Computed values

Task: estimate the SCAN+rVV10 result for Al3 Ir1 Mo3 Pt1 (space group R3).
Answer: density of states within about 0.4 eV of the Fermi energy 0.773 states/eV per atom

Task: estimate the DFT (LDA) result for the Cu_Ni defect in Ni1 P1 V1 (space group P-62m) (1 in 9) (remark: doubtful: the average over energy may be far from the value at the Fermi level itself, and can even change the other way).
Answer: density of states within about 0.4 eV of the Fermi energy 0.931 states/eV per atom

Q: What does hybrid DFT (HSE06) give for the neutral V_Y defect in Al3 Pt1 Si2 Y3 (space group P-62m) (27-atom cell)?
A: The density of states within about 0.4 eV of the Fermi energy is 0.263 states/eV per atom.

Task: estimate the DFT-PBEsol result for the Zn_Al defect (next to 6 Al, 2 Cu, 1 Mo and 3 W) in Al10 Cu2 Mo1 W3 (space group P4/mmm) (1 in 20).
Answer: density of states within about 0.4 eV of the Fermi energy 0.201 states/eV per atom